Computed values

Ta (tantalum) (No. 229), diffusion of interstitial zinc; r2SCAN; QB(Zn, TS) from Bader charge analysis: -0.96 e; magnetic moment of Zn at the transition state: 0 Bohr magnetons; transition-state relaxation volume: 21.1 Å³; d_min(Zn-Ta) at the TS: 2.31 Å
hydroxyl-covered wurtzite-type ZnO(0001) bearing 5.6 bridge-bonded OH groups per square nanometer, surface Zn atom (bonded to 3 O, and to O of the adsorbate; 1.4 Å below the adsorbate-free surface's top heavy atom; one of 2 alike) beside the adsorbed product of the step OH* + HCOOH → O2CH* + H2O, coverage 0.92 × 10¹⁴ cm⁻²; r2SCAN on r2SCAN+rVV10 geometries (remark: the slab has an unscreened polarization field; the product may have lower forms); ground-state QTAIM charge of Zn: 1.29 e; QTAIM charge of Zn in the presence of the core hole, including the hole's charge: 1.89 e; range of initial-state Zn 2p3/2 core-level shifts among like atoms (max − min): 0.27 eV
NbC (Fm-3m), interstitial Zn; r2SCAN; partial charge on zinc from Bader analysis: 0.49 e; atomic magnetic moment of zinc: 0 Bohr magnetons; defect relaxation volume: 17.3 Å³; nearest Zn–C separation: 1.98 Å; nearest Zn–Nb separation: 2.33 Å
an extra Zn atom in amorphous SiOCN with 11% H, charge +1, mean over cells' lowest sites; r2SCAN (remark: the glass is a bond-switching model); Bader partial charge of zinc: 0.79 e; net spin moment: 1 Bohr magnetons
zinc-blende ZnSe (F-43m), N on Se's site next to a vacancy of Se, charge -1, atom: Zn with 1 N at 1.91 Å and 2 Se at 2.46 Å, 1.9 Å from the defect; r2SCAN; Zn Bader charge q (ground state): 0.88 e; shift in the QTAIM atomic charge of Zn from its value in the defect-free crystal: 0.07 e
Cl/Si0.5Ge0.5(100)-(2×1) with two Cl per dimer, one on each atom, Zn atom (in C2H5Zn; bonded to C, and to 2 Cl of the surface) of reacted ZnEt2 (split into C2H5ClZn (with Cl from the slab, on Cl) and C2H5 (on Ge)), coverage 0.82 × 10¹⁴ cm⁻²; r2SCAN on r2SCAN+rVV10 geometries (remark: one random arrangement of the alloy; other products may be lower); ground-state QTAIM charge of Zn: 0.92 e; QTAIM charge of Zn in the presence of the core hole, including the hole's charge: 1.44 e; adsorbate Bader electron gain in the core-hole state (overstates charge transfer): 0.28